vdW-DF-C09 run on Ta4P4Te3Se (space group #5) finished: calculated band gap = 0.00 eV
MS2 run on RbAuS (space group #187) finished: energy of formation = -0.55 eV/atom